o-HfO2 in Pca2_1, No. 29, Ti_Hf–O_i
functional: hybrid DFT (HSE06)
metastable transition level above valence band (+2/+1): 1.14 eV
metastable transition level below conduction band (+2/+1): 4.95 eV
metastable transition level above valence band (+1/0): 0.95 eV
metastable transition level below conduction band (+1/0): 5.14 eV
metastable transition level above valence band (0/-1): 3.06 eV
metastable transition level below conduction band (0/-1): 3.03 eV